{"compound": "KNaSn2Cl6", "space_group": "R3", "system": "neutral Sn vacancy (6-fold site), 40-atom cell, from the pure elements", "method": "PBEsol", "energy of formation [eV]": 2.26}
{"compound": "RhNiZn2", "space_group": "Fm-3m", "system": "neutral Zn vacancy defect (VZn), 32-atom supercell, elemental reference states", "method": "PET-OMat-S (machine-learned potential)", "energy of formation [eV]": 2.39}
{"compound": "Ag4BiSb", "space_group": "F-43m", "system": "neutral Bi antisite on the Sb site (BiSb), 48-atom supercell, elemental reference states", "method": "mBEEF", "remark": "doubtful: it includes the strain energy of another functional's geometry", "energy of formation [eV]": -0.29}
{"compound": "Ba2PdAu3Ga4", "space_group": "P-4m2", "system": "neutral Ba vacancy defect (VBa), 30-atom supercell, elemental reference states", "method": "r2SCAN", "energy of formation [eV]": 3.40}
{"compound": "In5AlN5As", "space_group": "P3m1", "system": "neutral In vacancy (site 4 of 5), 36-atom cell, from the pure elements", "method": "r2SCAN", "remark": "doubtful: a label or description may not fit the structure that was computed", "energy of formation [eV]": -0.58}
{"compound": "BaOsCoO6", "space_group": "P312", "system": "neutral H interstitial defect (H_i), 27-atom supercell, elemental reference states", "method": "r2SCAN+rVV10", "energy of formation [eV]": -0.56}
{"compound": "Ga3Al5P6As2", "space_group": "Pm", "system": "neutral P vacancy defect (VP) (site 1 of 6), 32-atom supercell, elemental reference states", "method": "PBEsol", "energy of formation [eV]": 3.89}
{"compound": "KGeF3", "space_group": "P21/m", "system": "neutral K interstitial (K_i), 30-atom supercell, elemental reference states", "method": "r2SCAN", "remark": "doubtful: it includes the strain energy of another functional's geometry", "energy of formation [eV]": 0.42}
{"compound": "Pb2CdTe3", "space_group": "Immm", "system": "neutral Cd vacancy defect (VCd), 30-atom supercell, elemental reference states", "method": "PBEsol", "energy of formation [eV]": 1.40}
{"compound": "Ag5Al7", "space_group": "P2/m", "system": "neutral Ag vacancy defect (VAg) (next to 6 Ag and 6 Al), 24-atom cell, Al-rich growth conditions", "method": "LDA", "remark": "doubtful: it includes the strain energy of another functional's geometry", "energy of formation [eV]": 0.83}
{"compound": "Zr2Ti3NbN6", "space_group": "P3m1", "system": "neutral Ti antisite on the Nb site (TiNb), 48-atom supercell, elemental reference states", "method": "MACE-MPA-0 (machine-learned potential)", "energy of formation [eV]": -1.41}
{"compound": "Ni2CuAl3", "space_group": "P21/m", "system": "neutral O interstitial defect (O_i), 24-atom supercell, elemental reference states", "method": "vdW-DF2", "remark": "doubtful: it includes the strain energy of another functional's geometry", "energy of formation [eV]": -0.77}
{"compound": "Y3Cu2Al", "space_group": "P4/mmm", "system": "neutral Cu antisite on the Al site (CuAl), 24-atom supercell, elemental reference states", "method": "HSE06", "remark": "doubtful: it includes the strain energy of another functional's geometry", "energy of formation [eV]": 0.69}
{"compound": "B2CuO6Sn", "space_group": "P-1, no. 2", "system": "neutral Cu-on-B antisite, supercell size: 30 atoms, reference: pure elements", "method": "vdW-DF-cx", "remark": "doubtful: it includes the strain energy of another functional's geometry", "energy of formation [eV]": 6.99}
{"compound": "La5B2N4O2", "space_group": "P-1", "system": "neutral La vacancy defect (VLa) (6-fold site), 26-atom supercell, elemental reference states", "method": "OFR2", "remark": "doubtful: it includes the strain energy of another functional's geometry", "energy of formation [eV]": 2.94}
{"compound": "Au5AgSi", "space_group": "P4/mmm", "system": "neutral Ag interstitial, 28-atom cell, from the pure elements", "method": "HSE06", "remark": "doubtful: it includes the strain energy of another functional's geometry", "energy of formation [eV]": 0.83}